Computed values

Sn substituting for Ge (next to 6 Cu and 3 Rh) in CuRhGe (P-62m) (1 in 9) was studied in GGA-PBEsol, where its substitutional energy equals 0.52 eV. Yttrium replacing barium (YBa) in IrNbBa₂O₆ (Fm3̄m, cubic) (1 in every 6 substituted) was studied in SevenNet-l3i5 (machine-learned potential), where its substitutional energy equals -0.06 eV.